At the transition-state theory on rev-vdW-DF2//r2SCAN+rVV10 level, bis(tert-butylimido)bis(dimethylamido)molybdenum adsorbed on amorphous HfO2 with 6.7 OH/nm² (2.39 nm² cell, gas at 10 Pa) (remark: not checked against measurements; one patch of a glass that a learned potential made) shows a log10(equilibrium coverage) of the molecularly adsorbed species at 250 °C, as a fraction of sites and with reactions neglected of -8.9. According to r2SCAN+rVV10, bis(ethylcyclopentadienyl)ruthenium adsorbed on a full inhibitor layer of pentanenitrile (bound by BuCN → C5H8N* + ½ H2; 2.8 per nm²) on bare (100) face of TiN (1.78 nm² cell) has a minimum molecule–inhibitor H–H distance of 2.17 Å, a precursor Ru height above the top non-hydrogen atom of the undisturbed layer of 1.6 Å and a net QTAIM (Bader) charge of the adsorbed species of 0.02 e. At the optB88-vdW//r2SCAN+rVV10 level, the reaction MoOCl4 → MoCl4* + O* on pristine Ru(10-10) (0.92 nm² cell) (remark: r2SCAN+rVV10 missed its lab check on barriers; a bond of the adsorbed molecule is much longer than in the gas; a higher saddle may lie on the way; its electronic state is in doubt; r2SCAN+rVV10's magnetism here may be an artefact) shows an activation energy Ea referenced to the adsorbed state of 0.57 eV. At the transition-state theory on ωB97M-V//r2SCAN+rVV10 level, bis(ethylcyclopentadienyl)ruthenium adsorbed on a full inhibitor layer of (dimethylamino)dimethyl(3,3,3-trifluoropropyl)silane (bound by SiMe2(C2H4CF3)(NMe2) + H* → SiC5H10F3* + C2H7N; 2.1 per nm²) on amorphous SiO2 with 4.1 OH per nm² (1.45 nm² cell) (remark: not checked against measurements; one patch of a glass that a learned potential made; the slab has a lower form; with estimated vibrations) shows a kB T² d ln k_des/dT for molecular desorption at 250 °C of 0.82 eV, a lg(k_des/s⁻¹), molecular desorption, T = 150 °C of 8.4, a lg(k_des/s⁻¹), molecular desorption, T = 250 °C of 10.3 and a lg(k_des/s⁻¹), molecular desorption, T = 350 °C of 11.6. According to optB88-vdW//r2SCAN+rVV10, the reaction Hf(NMe2)4 → C8H23HfN4* + H* (by C-H scission; Hf(NMe2)4 = tetrakis(dimethylamido)hafnium) at a full inhibitor layer of aniline (bound by aniline → C6H6N* + ½ H2; 3.9 per nm²) on pristine Cu(100) (1.01 nm² cell) (remark: not checked against measurements) has an apparent barrier (transition state vs. separated reactants) of 0.77 eV, an activation energy Ea referenced to the adsorbed state of 1.81 eV and a reaction energy with the products still adsorbed, referenced to the separated reactants of 0.00 eV. At the r2SCAN+rVV10 level, bis(ethylbenzene)molybdenum adsorbed on amorphous Si3N4 with F and NH surface densities of 4.3 and 4.3 nm⁻², respectively (1.16 nm² cell) (remark: not checked against measurements; a structure isn't fully relaxed; crowded by its periodic images; one patch of a glass that a learned potential made; the slab has a lower form) shows an adsorption energy of the intact molecule, negative when bound of -0.94 eV. According to transition-state theory on rev-vdW-DF2//r2SCAN+rVV10, the reaction WF6 → WF5* + F* at a full inhibitor layer of acetylacetone (enol) (bound by Hacac → C5H7O2* + ½ H2; 2.7 per nm²), less one molecule per cell, on pristine W(110) (1.48 nm² cell, gas at 10 Pa) (remark: not checked against measurements; an unconfirmed saddle; with estimated vibrations) has a log10 of the net turnover frequency in s⁻¹ at 250 °C, neglecting competing reactions of 4.1, a log10 of the net turnover frequency in s⁻¹ at 400 °C, neglecting competing reactions of 4.1 and a log10 of the net turnover frequency in s⁻¹ at 550 °C, neglecting competing reactions of 4.0. According to transition-state theory on rev-vdW-DF2//r2SCAN+rVV10, the reaction Ge-H* + PH2(tBu) → Ge-PH2* + isobutane (PH2(tBu) = (tert-butyl)phosphine) on H-terminated Si0.5Ge0.5(100)-(2×1) (one H per dimer atom) (1.22 nm² cell, gas at 10 Pa) (remark: this method missed its lab check on sticking probabilities; a lower path may exist; a structure isn't fully relaxed; one random arrangement of the alloy; with estimated vibrations) has a log10(k/s⁻¹) from the adsorbed state at 250 °C of -13.2.